Calculated properties

According to DFT-PBEsol, LaAuPb in P6₃mc has a bulk modulus of 71 GPa.